DFT results

compound; symmetry; system; functional; remark; magnetization M [Bohr magnetons per atom]
La3Y2Au3; -; (001) thin film, about 11 Å thick (on the ordered crystal's own axes), with Gd for the outermost Y; HSE06; -; 2.07
Cr4AgZnTe2Se6; R3m; -; r²SCAN; -; 0.81
HfMnO4; P2/c; (010) surface plane, 5.1 Å film; r²SCAN; not the ground state; 0.50
RhCo2Pt; I-4m2; -; r²SCAN+rVV10; -; 1.32